Computed values

formula	space group	system	method	remark	result
tetragonal FePt2Ni	I-4m2, No. 119	(100) facet, 9.3 Å thick film	MS-B86bl	doubtful: it includes the strain energy of another functional's geometry	specific surface energy 2.18 J m⁻²
Ba4BO7	P1	middle pair	LC-ωPBE	doubtful: it includes the strain energy of another functional's geometry	binding energy E_b of the defect pair (negative for attraction) -0.359 eV